{"formula": "MoTaSi2As2", "sg": "P4mm, #99", "xc": "PET-OMAD-S (machine-learned potential)", "ΔH_f [eV atom⁻¹]": -0.5}
{"formula": "Ga2Cu3Dy", "sg": "P6/mmm, #191", "xc": "HSE06", "magnetic moment [μB/atom]": 0.8}
{"formula": "Al3In5N8", "sg": "Cm, #8", "xc": "MACE-MPA-0 (machine-learned potential)", "average volume per atom [Å3/atom]": 14}
{"formula": "SnSc2MgO6", "sg": "R3, #146", "case": "P = 12 GPa", "xc": "SCAN", "calculated energy band gap [eV]": 4.9}